DFT results

With DFT-r2SCAN, we obtain for MgNa2O12Si5 (space group C2) an enthalpy of formation of -2.87 eV per atom. Calculations on F4MnPd (space group P2/c) with r2SCAN+U yield an enthalpy of formation of -2.19 eV per atom. Calculations on CaGa2Te4 (space group I-4) with r2SCAN+rVV10 yield an enthalpy of formation of -0.75 eV per atom. With r2SCAN+rVV10, we obtain for LiTaNb2Se6 (space group P6322) an enthalpy of formation of -1.10 eV per atom.